* Cs₂Fe₂O₃Se (#167): DFT (r2SCAN) site magnetic moment (max.) 3.38 μB, magnetization 0.00 T, magnetic energy difference ΔE = E_other − EFM (lowest-energy other order) -521 meV per magnetic atom